DFT results

r²SCAN+rVV10 run on shorted capacitor of monoclinic (P21/c) HfO2 (001) between Si-ended CoSi2(001) electrodes, 8 cation planes thick, clamped to the polar phase's lattice, twofold axis a along the polar phase's long axis, fluorite-type CoSi2 strained to fit the film, abrupt single-domain model, at the narrower of its two interfaces (remark: not checked against measurements; the electrode is strained by up to 5.6%) finished: interfacial O–Si contact density (O in the film, Si in the electrode) = 7.6 per nm², min. contact length (film O to electrode Si) = 1.71 angstrom, average O(film)–Si(electrode) bond length = 1.74 angstrom, interfacial Hf–Si contact density (Hf in the film, Si in the electrode) = 26.7 per nm², min. contact length (film Hf to electrode Si) = 2.90 angstrom, average Hf(film)–Si(electrode) bond length = 3.13 angstrom
r²SCAN+rVV10 run on t-Hf0.5Zr0.5O2(100) (space group P42/nmc) between Si-terminated CoSi2(001) electrodes in short circuit, 8 cation planes thick, ordered alloy, clamped to the polar phase's lattice, pseudocubic indices, fourfold axis in the plane along the polar phase's long axis, fluorite-type CoSi2 strained to fit the film, abrupt single-domain model, at the narrower of its two interfaces (remark: not checked against measurements; the electrode is strained by up to 5.1%; the film didn't stay uniform, so its phase and any polarization are only the starting ones; the film reconstructed here) finished: interfacial O–Si contact density (O in the film, Si in the electrode) = 7.6 per nm², min. contact length (film O to electrode Si) = 1.68 angstrom, average O(film)–Si(electrode) bond length = 1.69 angstrom, interfacial Zr–Si contact density (Zr in the film, Si in the electrode) = 15.1 per nm², min. contact length (film Zr to electrode Si) = 2.93 angstrom, average Zr(film)–Si(electrode) bond length = 3.05 angstrom